First-principles data

Rh4Sn3As [Pm] | r2SCAN | average interband ε₂ between 800 and 2500 nm: 20
SrNiIn5 [P4/mmm] | r2SCAN | ρλ product along the least favorable axis: 18.9 ×10⁻¹⁶ Ω m²
Hf3Cu [Pm-3n] | r2SCAN | reflectance at a wavelength of 450 nm: 57 % | reflectance at a wavelength of 550 nm: 66 % | reflectance at a wavelength of 633 nm: 66 % | reflectance at a wavelength of 650 nm: 66 %
Sr6ZnGa [I4/mmm] | r2SCAN | magnitude of C_Q(Ga): 3.90 MHz | highest Ga NQR frequency: 1.95 MHz
Ce2CoIn8 [P4/mmm] | r2SCAN | V_zz at the Co nucleus: -0.33 ×10²¹ V/m² | η of the EFG at Co: 0.00 | magnitude of C_Q(Co): 3.39 MHz | highest Co NQR frequency: 0.727 MHz
PbMgZnF6 [P-31c] | r2SCAN | F 2p orbital occupancy per atom: 5.8 | centre of gravity of the occupied F 2p states with respect to the top of the valence band: -3.02 eV
SrZnBiSb [I4/mmm] | r²SCAN+rVV10 | shear elastic modulus: 25.4 GPa | Young's modulus: 63.5 GPa | Poisson ratio: 0.25 | crystal density: 7.06 g/cm^3 | K: 40.1 GPa | elastic anisotropy (universal index): 0.48
Mg4PtBi [C2/c] | r2SCAN | reflectance at a wavelength of 450 nm: 59 % | reflectance at a wavelength of 550 nm: 57 % | reflectance at a wavelength of 633 nm: 57 % | reflectance at a wavelength of 650 nm: 58 %
CsPbYI6 [P312] | r²SCAN+rVV10 shifted to the HSE06 gap | refractive index in the long-wavelength limit: 2.01 | ε_∞: 4.03 | real part of the complex refractive index at 589 nm: 2.11 | birefringence in the long-wavelength limit: 0.040 | optical anisotropy Δn (589 nm): 0.058 | Abbe number (ν_d): 14
LaZrF7 [P2_1] | r2SCAN | shear elastic modulus: 22.5 GPa | Young's modulus: 57.4 GPa | Poisson ratio: 0.28 | crystal density: 3.84 g/cm^3 | K: 39.8 GPa | elastic anisotropy (universal index): 4.1
Sc8GaAl2 [Immm] | r2SCAN | Fermi-level DOS projected onto Sc 3d orbitals (per eV per Sc atom): 0.76 | Fermi-level DOS projected onto Ga 4s orbitals (per eV per Ga atom): 0.011 | Fermi-level DOS projected onto Ga 4p orbitals (per eV per Ga atom): 0.21 | Fermi-level DOS projected onto Al 3p orbitals (per eV per Al atom): 0.18
Gd4Ru6O19 [I23] | r2SCAN | V_zz at the Gd nucleus: 2.22 ×10²¹ V/m² | η of the EFG at Gd: 0.00 | magnitude of C_Q(Gd): 68.1 MHz | highest Gd NQR frequency: 34.1 MHz | V_zz at the Ru nucleus: -11.9 ×10²¹ V/m² | η of the EFG at Ru: 0.35
Y3Mg3CuSn2 [P-62m], 119Sn Mössbauer spectrum | r2SCAN | Sn isomer shift relative to CaSnO3 or SnO2: 1.76 mm/s | QS(Sn): 0.73 mm/s | V_zz at the Sn nucleus: -8.81 ×10²¹ V/m² | η of the EFG at Sn: 0.00
Ta2Co3Si [P6_3/mmc] | r2SCAN | ħω_p (intraband, unscreened): 2.94 eV | lowest unscreened intraband plasma energy over electric-field directions: 2.85 eV | lowest-energy plasmon: 21.75 eV | percentage of solar radiation absorbed by an opaque slab: 39 % | visible light transmission (VLT) through a 10 nm film: 20 % | hyperbolic spectral bandwidth Δ(ħω): 0.00 eV
CaMg3Al2 [C2/m] | r2SCAN | ⟨q_Bader⟩(Ca): 1.31 e | ⟨q_Bader⟩(Mg): 1.16 e | ⟨q_Bader⟩(Al): -2.40 e
Rb2Pt3CmS6 [Fmmm] | r²SCAN+rVV10 | net magnetisation: 6.02 μB per formula unit | volume magnetization μ_0M: 0.24 T | spin polarization at the Fermi level: 26 %